{"compound": "H abstraction from adsorbed SiHOC(CF₃)(CHC(CF₃)(O)), giving SiOC(CF₃)(CHC(CF₃)(O))* + H*, on Rh(100)", "method": "rev-vdW-DF2", "remark": "not checked against measurements", "reaction energy with each species adsorbed separately [eV]": -0.31}
{"compound": "surface reaction cyclo[C(CHCH₂)CHCHCHCH]* → cyclo[C(CHCH)CHCHCHCH]* + H* over the Al-terminated (101̄1) plane of Ni₂Al₃", "method": "optB88-vdW//rev-vdW-DF2", "remark": "not checked against measurements", "reaction energy with each species adsorbed separately [eV]": 0.30}
{"compound": "otherwise H-passivated Si(001)-2×1 surface", "system": "reaction Si2Cl6(g) → SiCl3* + SiCl3* (dissociative adsorption) at neighbouring atoms of two dimers in one row (bare Si and bare Si), in-plane supercell area 2.36 nm²", "method": "r2SCAN+rVV10", "remark": "not checked against measurements", "overall reaction energy, from the separated reactants to the product [eV]": -2.98}
{"compound": "the reaction Ru(PhEt)* + O* → Ru* + cyclo[C(CH2CH3)CH(O)CHCHCHCH]* on Ru(10-11)", "system": "PhEt: ethylbenzene", "method": "r2SCAN+rVV10//rev-vdW-DF2", "remark": "this method puts whole depositions too far uphill", "reaction energy with each species adsorbed separately [eV]": 0.85}
{"compound": "α-cristobalite SiO₂(101) at a single-silanol coverage of 4.9 groups/nm²", "system": "etch step (*O)SiF(CH3)2 + HF(g) + NH3(g) → *OH + NH3(g) + SiF2(CH3)2(g) (HF breaking the last Si-O back bond, with NH3 as the proton's relay), A_cell = 1.63 nm²", "method": "rev-vdW-DF2//r2SCAN+rVV10", "remark": "not checked against measurements", "energy of reaction for infinitely separated reactants and products [eV]": -0.05, "ΔE_rxn from isolated reactants to adsorbed products (before desorption) [eV]": -1.13, "E(both gaseous products desorbed) − E(both adsorbed) [eV]": 1.08}
{"compound": "reaction SiOC(CH3)(CHC(CH3)(O))* → acac* + Si* on Co/Si-terminated CoSi2(110)", "system": "acac: acetylacetonate", "method": "rev-vdW-DF2", "remark": "not checked against measurements", "reaction energy with each species adsorbed separately [eV]": -0.24}